First-principles data

| Compound | Symmetry | Theory | Bulk elastic modulus [GPa] | measured |
|---|---|---|---|---|
| Ir₅Er₂B₂ | R3̄m | DFT-PBE | 221 | - |
| rock-salt HgS | - | r2SCAN+rVV10 | 83 | HgS (phase not stated): bulk modulus 68.6 GPa |
| rock-salt ZrC | - | DFT-r2SCAN | 231 | bulk modulus 206 GPa (298 K) |
| zinc-blende NaCl | - | DFT-PBE | 17 | NaCl (phase not stated): bulk modulus 24.6 GPa (293 K, cubic, from single-crystal elastic constants) |